First-principles data

At the r2SCAN+rVV10 level, the reaction TiCl4 → TiCl3* + Cl* at a full inhibitor layer of acetylacetone (enol) (bound by Hacac → C5H7O2* + ½ H2; 3.4 per nm²) on bare TiN(100) (1.78 nm² cell) (remark: not checked against measurements) shows an apparent barrier (transition state vs. separated reactants) of 0.36 eV, a change in transition-state energy on inhibition, inhibited minus uninhibited, most favourable site on each surface of 3.49 eV and a reaction energy from the separated reactants to the adsorbed products of -0.34 eV.
At the rev-vdW-DF2 level, the band of the rock of SiH2 bonded to C and Si (mixed with the motion of the slab's own bonds; one mode per cell) at the reacting site after the step SiH3CH3(g) → SiH2CH3* + H* (at the two atoms of one dimer (bare Si and bare Si)) on bare Si(001) slab with the (2×1) reconstruction (cell area 2.4 nm²) (remark: not checked against measurements; the product may have lower forms) shows an absolute IR intensity A per cell (E-field perpendicular to the surface) of 0.6 km/mol.
At the ωB97X-D3(BJ) level, the gas-phase reaction of Ni(PF3)3 with SiH4 giving the oxidative-addition product NiH(SiH3)(PF3)3 (remark: a species has a lower, rearranged form; a species is a high-lying triplet, not what would really form) shows a ΔSr(T = 298 K, P = 1 bar) of -121.2 J/(mol K) and a zero-point energy difference (products minus reactants) of -2.0 kJ/mol.
At the DFT (r2SCAN) level, a Zn atom (neighbours O at 1.92, 1.93 and 2.19 Å; H at 1.63 and 1.68 Å; nearest metal Zn at 2.80 Å; 1.63 Å from the defect) at an O vacancy holding two H (charge +1; as two H on metals; the missing O was bonded to 1 In, 1 Ga and 1 Zn; nearest metals Zn at 1.7 Å, Ga at 2.0 Å, In at 2.3 Å, Ga at 2.8 Å and Zn at 3.6 Å) in amorphous 2:1:1 indium-gallium-zinc oxide (remark: a learned potential made the glass; the structure isn't a minimum in HSE06; this form is never the stable one in HSE06) shows a s-projected atomic spin population (PAW sphere) of -0.008 electrons, an α minus β p-electron population in the atom's PAW sphere of 0.006 electrons and an on-site d spin population (PAW sphere) of 0.083 electrons.